Computed values

Crystal & Space group & Functional & Result \\
\hline
Sn2GaAgSr & I-4m2, No. 119 & r2SCAN meta-GGA & field gradient Vzz (Ga) -5.71 ×10²¹ V/m²; field gradient's asymmetry (Ga) 0.00; quadrupole coupling size (Ga) 23.6 MHz; highest NQR line (Ga) 11.8 MHz; field gradient Vzz (Sn) -11.7 ×10²¹ V/m²; field gradient's asymmetry (Sn) 0.08 \\
Tl2Hg2PdBr8 & C2/m & r²SCAN+rVV10 & field gradient Vzz (Tl) -3.51 ×10²¹ V/m²; field gradient's asymmetry (Tl) 0.55 \\
RbAgF3 & I4/mcm & r2SCAN meta-GGA & field gradient Vzz (Rb) -0.05 ×10²¹ V/m²; field gradient's asymmetry (Rb) 0.00; quadrupole coupling size (Rb) 0.172 MHz; highest NQR line (Rb) 0.086 MHz; field gradient Vzz (Ag) -4.82 ×10²¹ V/m²; field gradient's asymmetry (Ag) 0.60 \\
ZrGeF6 & P2/c, No. 13 & r²SCAN+rVV10 & field gradient Vzz (Zr) -4.25 ×10²¹ V/m²; field gradient's asymmetry (Zr) 0.69; quadrupole coupling size (Zr) 18.1 MHz; highest NQR line (Zr) 5.03 MHz; field gradient Vzz (Ge) -13.1 ×10²¹ V/m²; field gradient's asymmetry (Ge) 0.50 \\
FeBrCl2 & Imma & r²SCAN+U+rVV10 & field gradient Vzz (Cl) -9.58 ×10²¹ V/m²; field gradient's asymmetry (Cl) 0.63; quadrupole coupling size (Cl) 18.9 MHz; highest NQR line (Cl) 10.1 MHz \\
MnRh2Se4 & Fd-3m & r2SCAN meta-GGA & field gradient Vzz (Mn) 0.00 ×10²¹ V/m²; field gradient Vzz (Rh) -3.72 ×10²¹ V/m²; field gradient's asymmetry (Rh) 0.00; field gradient Vzz (Se) -1.50 ×10²¹ V/m²; field gradient's asymmetry (Se) 0.00 \\
Al4Ca & I4/mmm, No. 139 & r2SCAN meta-GGA & field gradient Vzz (Ca) 0.80 ×10²¹ V/m²; field gradient's asymmetry (Ca) 0.00; quadrupole coupling size (Ca) 0.790 MHz; highest NQR line (Ca) 0.169 MHz \\
LaTi4P6O24 & P1, No. 1 & r²SCAN+U & field gradient Vzz (La) -32.1 ×10²¹ V/m²; field gradient's asymmetry (La) 0.06; quadrupole coupling size (La) 160 MHz; highest NQR line (La) 34.2 MHz \\
PuPbK2Se4 & P2/m, No. 10 & r²SCAN+rVV10 & field gradient Vzz (Pb) 2.25 ×10²¹ V/m²; field gradient's asymmetry (Pb) 0.30 \\
1T-Ta2CS2 & - & r²SCAN+rVV10 & field gradient Vzz (Ta) -8.05 ×10²¹ V/m²; field gradient's asymmetry (Ta) 0.00; quadrupole coupling size (Ta) 617 MHz; highest NQR line (Ta) 132 MHz; field gradient Vzz (C) 0.08 ×10²¹ V/m²; field gradient's asymmetry (C) 0.00 \\
Rh2Zr6N & P2_1/c, No. 14 & r2SCAN meta-GGA & field gradient Vzz (Rh) 12.1 ×10²¹ V/m²; field gradient's asymmetry (Rh) 0.11; field gradient Vzz (N) 0.61 ×10²¹ V/m²; field gradient's asymmetry (N) 0.84; quadrupole coupling size (N) 0.303 MHz; highest NQR line (N) 0.292 MHz \\
C7H7Cl2CuN7 & P-1 & r²SCAN+rVV10 & field gradient Vzz (Cu) 14.7 ×10²¹ V/m²; field gradient's asymmetry (Cu) 0.50; quadrupole coupling size (Cu) 78.2 MHz; highest NQR line (Cu) 40.7 MHz \\
Zn16RhSc2 & R3m, No. 160 & r2SCAN meta-GGA & field gradient Vzz (Rh) 0.70 ×10²¹ V/m²; field gradient's asymmetry (Rh) 0.00 \\
Al5PdRu4 & P4/mmm, No. 123 & r2SCAN meta-GGA & field gradient Vzz (Pd) -5.82 ×10²¹ V/m²; field gradient's asymmetry (Pd) 0.00; quadrupole coupling size (Pd) 92.9 MHz; highest NQR line (Pd) 27.9 MHz \\
In4As3S & I-42m, No. 121 & r²SCAN+rVV10 & field gradient Vzz (In) 9.94 ×10²¹ V/m²; field gradient's asymmetry (In) 0.01; quadrupole coupling size (In) 186 MHz; highest NQR line (In) 30.9 MHz; field gradient Vzz (S) -0.33 ×10²¹ V/m²; field gradient's asymmetry (S) 0.00 \\
Cu6Ti2Sc & R-3m, No. 166 & r2SCAN meta-GGA & field gradient Vzz (Sc) 3.26 ×10²¹ V/m²; field gradient's asymmetry (Sc) 0.00; quadrupole coupling size (Sc) 17.4 MHz; highest NQR line (Sc) 3.72 MHz; field gradient Vzz (Ti) 2.49 ×10²¹ V/m²; field gradient's asymmetry (Ti) 0.00 \\
YPd2GeSi & I4mm & r2SCAN meta-GGA & field gradient Vzz (Y) -0.18 ×10²¹ V/m²; field gradient's asymmetry (Y) 0.00; field gradient Vzz (Pd) 1.56 ×10²¹ V/m²; field gradient's asymmetry (Pd) 0.44; quadrupole coupling size (Pd) 24.9 MHz; highest NQR line (Pd) 7.22 MHz \\
Ru4Y5Ca & P4/mmm, No. 123 & r2SCAN meta-GGA & field gradient Vzz (Ca) -1.07 ×10²¹ V/m²; field gradient's asymmetry (Ca) 0.00; quadrupole coupling size (Ca) 1.06 MHz; highest NQR line (Ca) 0.227 MHz \\
KSm2Sb3Se8 & Pnma & r²SCAN+rVV10 & field gradient Vzz (K) -0.49 ×10²¹ V/m²; field gradient's asymmetry (K) 0.96; quadrupole coupling size (K) 0.715 MHz; highest NQR line (K) 0.408 MHz \\
In2PtNiMg2Li2 & P-4m2, No. 115 & r2SCAN meta-GGA & field gradient Vzz (Mg) 0.37 ×10²¹ V/m²; field gradient's asymmetry (Mg) 0.95; quadrupole coupling size (Mg) 1.79 MHz; highest NQR line (Mg) 0.478 MHz; field gradient Vzz (In) 1.24 ×10²¹ V/m²; field gradient's asymmetry (In) 0.95 \\
Sc6Sn2As & P-62m & r2SCAN meta-GGA & field gradient Vzz (Sn) 10.0 ×10²¹ V/m²; field gradient's asymmetry (Sn) 0.00; field gradient Vzz (As) -6.84 ×10²¹ V/m²; field gradient's asymmetry (As) 0.00; quadrupole coupling size (As) 51.4 MHz; highest NQR line (As) 25.7 MHz \\
RhMgF6 & P312, No. 149 & r2SCAN meta-GGA & field gradient Vzz (Mg) -0.32 ×10²¹ V/m²; field gradient's asymmetry (Mg) 0.00; quadrupole coupling size (Mg) 1.56 MHz; highest NQR line (Mg) 0.467 MHz; field gradient Vzz (Rh) 24.4 ×10²¹ V/m²; field gradient's asymmetry (Rh) 0.00 \\
CaCr2O9P2 & Pnma, No. 62 & r²SCAN+U & field gradient Vzz (Ca) 1.42 ×10²¹ V/m²; field gradient's asymmetry (Ca) 0.17; quadrupole coupling size (Ca) 1.40 MHz; highest NQR line (Ca) 0.299 MHz \\
Nb4AlGeC2 & P-6m2 & r2SCAN meta-GGA & field gradient Vzz (Al) -4.22 ×10²¹ V/m²; field gradient's asymmetry (Al) 0.00; quadrupole coupling size (Al) 15.0 MHz; highest NQR line (Al) 4.49 MHz; field gradient Vzz (Ge) -15.1 ×10²¹ V/m²; field gradient's asymmetry (Ge) 0.00 \\